| formula | space group | system | theory | result |
|---|---|---|---|---|
| Cu4Sb | I4/m | - | HSE06 | density of states within about 0.2 eV of the Fermi energy 0.234 states/eV per atom |
| Cd$_2$OTe | I-42d, tetragonal | -1.5% isotropic strain within the (001) plane | optB88-vdW | density of states within about 0.2 eV of the Fermi energy 0.125 states/eV per atom |
| Al$_2$Hf$_6$Ni | P-62m, hexagonal | - | BEEF-vdW | density of states within about 0.2 eV of the Fermi energy 0.968 states/eV per atom |
| NbPt$_2$Ta | C2/m, monoclinic | +1.6% isotropic strain within the (001) plane | LDA | density of states within about 0.2 eV of the Fermi energy 0.843 states/eV per atom |
| NbZn2 | I4/mmm | - | r²SCAN | density of states within about 0.2 eV of the Fermi energy 0.284 states/eV per atom; Fermi velocity averaged over the Fermi surface 7.097 10⁵ m/s |
| AlCaGe$_2$Mg | I-4m2, tetragonal | - | r²SCAN | density of states within about 0.2 eV of the Fermi energy 0.310 states/eV per atom; Drude plasma energy ħω_p averaged over directions 4.725 eV; ab-plane unscreened plasma frequency 3.308 eV; intraband plasma frequency ω$_p$ (E ∥ c) 6.716 eV; direction-averaged ρλ 17.81 10⁻¹⁶ Ω m²; ρλ perpendicular to the c-axis 34.53 10⁻¹⁶ Ω m² |
| TiWVC3 | P3m1 | +1% biaxial strain in the (10-10) plane | HSE06 | density of states within about 0.2 eV of the Fermi energy 0.356 states/eV per atom; strain energy 4.147 meV/atom; average in-plane stress (tensile positive) 6.772 GPa |
| Cu$_3$Li | Pmm2, orthorhombic | using the PdCu$_3$ cell parameters | HISS | density of states within about 0.2 eV of the Fermi energy 0.244 states/eV per atom |